Calculated properties

| Formula | Case | Functional | Remark | Depth of the projectile (at 1.2 fs) [Å] | Depth of the projectile (at 9.2 fs) [Å] | Depth of the projectile (at 17.2 fs) [Å] | Depth of the projectile (at 25.2 fs) [Å] | Depth of the projectile (at 33.1 fs) [Å] | Depth of the projectile (at 41 fs) [Å] |
|---|---|---|---|---|---|---|---|---|---|
| amorphous Si3N4 with NH2 and NH (rearranged configuration) | one impact of a neutral 5 eV O atom, normal impact, in-plane distance from the aim point 1.12 Å for N (depth 4.2 Å) and 0.41 Å for Si (depth 5.2 Å), sample at 0 K, depths referenced to the topmost host atom, negative outward | r²SCAN molecular dynamics | one trajectory, not a mean; a learned potential made the glass | -0.89 | -0.26 | 0.37 | 1.00 | 1.63 | 2.26 |